First-principles data

At the HSE06 level, AlSi5B23 (P1) shows a calculated direct band gap of 2.26 eV.